fcc Cu(110) surface covered by a thin TaN layer quenched from the melt (44 atoms/nm² layer, averaged over 2 samples, 108 Å² surface cell) was studied in DFT (r2SCAN) (remark: a learned potential made the layer), where its average Cu–N bond length between deposited atoms and the substrate equals 2.17 Å and its average Cu–Ta bond length between deposited atoms and the substrate equals 2.87 Å.